At the r2SCAN+rVV10 level, LiTlBaMgCrO4(PO4)2 (space group P-3) shows a magnetic moment of 0.00 μB/atom.

According to DFT-r2SCAN, LiSc7Al(NH)(NH2)3F20 (space group P1) has a magnetic moment of 0.00 μB/atom.

At the r2SCAN+rVV10 level, Cs6Mg5RuBr18 (space group P-31m) shows a magnetic moment of 0.00 μB/atom.

According to r2SCAN+rVV10, BeGa2O4 (space group Pnma) has a magnetic moment of 0.00 μB/atom.

According to DFT-r2SCAN, CaLaAlSiO6 (space group F-43m) has a magnetic moment of 0.00 μB/atom.

At the r2SCAN+rVV10 level, Cd3TeSe2 (space group I-4m2) shows a magnetic moment of 0.00 μB/atom.

According to DFT-r2SCAN, TiTaFeCoAs2 (space group Pmn21) has a magnetic moment of 0.00 μB/atom.

According to r2SCANh, RbCu16Hg7Ge7PS32 (space group P-42m) has a magnetic moment of 0.00 μB/atom.

According to DFT-r2SCAN, BaSiSe3 (space group Pnma) has a magnetic moment of 0.00 μB/atom.

According to DFT-r2SCAN, Mn2FeGe (space group F-43m) has a magnetic moment of 0.00 μB/atom.

At the DFT-r2SCAN level, Li2ThGe2 (space group I4/mmm) shows a magnetic moment of 0.00 μB/atom.

According to DFT-r2SCAN, Ba2Ir3O10 (space group C2/m) has a magnetic moment of 0.00 μB/atom.

According to DFT-HSE06, HfZnAs2 (space group P3m1) has a magnetic moment of 0.00 μB/atom.

According to DFT-r2SCAN, Mg2ZnF6 (space group P42/mnm) has a magnetic moment of 0.00 μB/atom.

According to DFT-r2SCAN, W2Tc3 (space group P42/mnm) has a magnetic moment of 0.00 μB/atom.

At the r2SCAN+rVV10 level, Sc6GeTe5 (space group C2/m) shows a magnetic moment of 0.00 μB/atom.

According to DFT-r2SCAN, Mn3FeAl4 (space group P4/mmm) has a magnetic moment of 0.07 μB/atom.

According to DFT-r2SCAN, CaNi3B2 (space group P6/mmm) has a magnetic moment of 0.00 μB/atom.

According to DFT-r2SCAN, Hf3TiN2 (space group Amm2) has a magnetic moment of 0.00 μB/atom.

At the r2SCAN+rVV10 level, Nb3W2Si3C (space group C2/m) shows a magnetic moment of 0.00 μB/atom.

At the DFT-r2SCAN level, Sr2Cu2CoO2S2 (space group I4/mmm) shows a magnetic moment of 0.00 μB/atom.

At the r2SCAN+rVV10 level, MoGa3Al12Sb15P (space group R3m) (remark: the magnetic order is undecided) shows a magnetic moment of 0.09 μB/atom.

At the DFT-r2SCAN level, KYZrO4 (space group P-421m) shows a magnetic moment of 0.00 μB/atom.

At the DFT-r2SCAN level, C (space group Fd-3m) shows a magnetic moment of 0.00 μB/atom.

At the DFT-r2SCAN level, V18Si18As17Te (space group Cmm2) shows a magnetic moment of 0.00 μB/atom.

At the DFT-r2SCAN level, Ni9ZnGa8 (space group P-31m) shows a magnetic moment of 0.00 μB/atom.

According to r2SCAN+rVV10, La2IrAs2 (space group P63/mmc) (remark: the magnetic order is undecided) has a magnetic moment of 0.05 μB/atom.

According to DFT-r2SCAN, RaSr2(O2)3 (space group P-1) has a magnetic moment of 0.00 μB/atom.

At the DFT-r2SCAN level, La2YO3TeI (space group P4/nmm) shows a magnetic moment of 0.00 μB/atom.

According to r2SCAN+rVV10, La2Ga2I (space group P63/mmc) has a magnetic moment of 0.00 μB/atom.

According to r2SCAN+rVV10, CsNb3Sb3 (space group P-3m1) has a magnetic moment of 0.00 μB/atom.

According to DFT-r2SCAN, RbCdAs (space group P63/mmc) has a magnetic moment of 0.00 μB/atom.